rVV10 run on C16H12O2Se9 in P-1, No. 2 (remark: without LO-TO splitting) finished: ω_max(Γ) = 3119 cm^-1
MACE-MPA-0 (machine-learned potential) run on Ba2PdSe in R-3m (remark: without LO-TO splitting) finished: ω_max(Γ) = 110 cm^-1
GGA-PBEsol run on Ba2Fe2OSe2Br2 in I4/mmm, No. 139 (remark: without LO-TO splitting) finished: ω_max(Γ) = 251 cm^-1
PET-OMAD-S (machine-learned potential) run on MoZr5N5 in C2/m, No. 12 (remark: without LO-TO splitting) finished: ω_max(Γ) = 536 cm^-1
GGA-PBEsol run on Hf2ScN in P6_3/mmc, No. 194 (remark: without LO-TO splitting) finished: ω_max(Γ) = 496 cm^-1
PET-OMat-S (machine-learned potential) run on PdAuIn4 in P4/mmm, No. 123 (remark: without LO-TO splitting) finished: ω_max(Γ) = 155 cm^-1
SevenNet-0 (machine-learned potential) run on Ta6ON5 in I4/mmm, No. 139 (remark: without LO-TO splitting) finished: ω_max(Γ) = 560 cm^-1
GGA-PBEsol run on Fe7Pd in Pmmm, No. 47 (remark: without LO-TO splitting) finished: ω_max(Γ) = 311 cm^-1